## CuGaI4 in I-4, tetragonal, neutral Ga antisite on the Cu site, 30-atom cell, from the pure elements
PBEsol+D3(BJ) results
remark: doubtful: it includes the strain energy of another functional's geometry
E_f: -0.11 eV

## GeSb2Se4 in R3m, rhombohedral
HSEsol results
remark: doubtful
computed lowest direct bandgap: 0.380 eV

## RhCoAl2 in P4/mmm, tetragonal
PET-OMat-S (machine-learned potential) results
V/N: 12.6 Å³/atom

## Ta3NbC4 in Cmmm, orthorhombic, neutral Nb antisite on the Ta site (site 1 of 2), 32-atom cell
DFT-r2SCAN results
average DOS within approximately ±0.4 eV of the Fermi level: 0.316 states/eV per atom

## NbSnS4 in P3m1, trigonal, Fe incorporated on the Nb sublattice, 1 in 4
rev-vdW-DF2 results
remark: doubtful
substitution energy E_sub: 2.15 eV

## InGa4Sb5 in R3m
PET-OMat-S (machine-learned potential) results
V/N: 31.3 Å³/atom

## MgZnSSe in P3m1, trigonal, neutral interstitial Mg, 48-atom cell, from the pure elements
MACE-MPA-0 (machine-learned potential) results
E_f: 0.53 eV

## WMoO6 in P4cc, tetragonal
DFT-PBE results
computed largest gap near E_F: 0.781 eV
computed HOMO-LUMO gap: 0.781 eV